## Ba2In2O5 (Ima2), O vacancy, site 8c at 0.01 0.75 0.25
DD-RSH-CAM results
remark: further charges may be stable
charge-state transition level (+2/+1) referenced to the VBM: 2.58 eV
charge-state transition level (+2/+1) under the CBM: 0.69 eV

## ZnHf(SO4)3 (11-20) (R3c, #161), top layer 4 O, then S and S
DFT-r2SCAN results
specific surface energy: 0.73 J/m2